- triclinic C$_{16}$H$_{14}$IN$_{3}$O$_{2}$ [P1]: HSE06+D3(BJ) (remark: doubtful) electron effective mass 5.16 electron masses
- Y2Sn [P4/nmm]: GGA-PBEsol (remark: doubtful: the average over energy may be far from the value at the Fermi level itself, and can even change the other way) density of states within about 0.2 eV of the Fermi level 0.822 states/eV per atom
- rhombohedral Li$_{4}$HgP$_{2}$ [R$\bar{3}$m]: rSCAN calculated band gap 0.79 eV
- monoclinic HfAl$_{2}$F$_{8}$ [C2/m]: r²SCAN bulk modulus 58 GPa